First-principles data

Q: What does HSE06 ΔSCF on r2SCAN+rVV10 geometries give for a surface Hf atom (bonded to 3 O and 3 F, and to S of the adsorbate; 2.7 Å below the adsorbate-free surface's top heavy atom) beside intact adsorbed EtSH on amorphous HfO<sub>2</sub> with 6.7 F atoms/nm² (surface coverage 0.84 nm⁻²) (remark: its lab check passed, but had no case like this; one small patch, and a learned potential made the glass; the surface is metastable, as it has a lower form; less sure for a transition metal in a compound)?
A: The binding energy offset of the hafnium 4f7/2 photoemission peak from the substrate's own peak is 0.65 eV.